According to PET-OMat-S+D3(BJ) (machine-learned potential), BeZn$_2$SeTe$_2$ [P3m1, No. 156] has an average volume per atom of 24.1 Å³/atom.